Calculated properties

rev-vdW-DF2 predicts that Ni(CH2CHCH2)Cp adsorbed on Al/Ni-terminated NiAl(110) precovered with 5.3 CH3 per nm² (A = 0.94 nm²) has a length of the longest Ni-C bond within the adsorbed species of 2.15 Å and a length of the longest C-C bond within the adsorbed species of 1.45 Å.